Lu4SiGe3O14 [R-3m] was studied in PBEsol, where its hole mass (harmonic mean over directions) equals 1.531 m_e, its shear modulus (Hill average) equals 128.3 GPa, its Young's modulus (Hill average) equals 322.6 GPa, its elastic constant C11 equals 385.0 GPa and its elastic constant C12 equals 133.7 GPa.
monoclinic Ba2PbSnO6 [C2/m] was studied in mTASK (remark: doubtful), where its hole mass (harmonic mean over directions) equals 0.694 m_e.
GaAl3As2Sb2 [Cm] was studied in PBEsol, where its hole mass (harmonic mean over directions) equals 0.154 m_e, its shear modulus (Hill average) equals 33.98 GPa, its Young's modulus (Hill average) equals 85.93 GPa, its Poisson's ratio (Hill average) equals 0.265, its Vickers hardness (empirical estimate) equals 5.131 GPa and its longitudinal speed of sound in a polycrystal equals 4.923 km/s.
trigonal YScAlN3 [P3m1] (+2% uniaxial strain along [0001]) was studied in LAK, where its hole mass (harmonic mean over directions) equals 0.455 m_e, its energy relative to the unstrained cell equals 6.010 meV/atom and its uniaxial stress, positive in tension equals 8.347 GPa.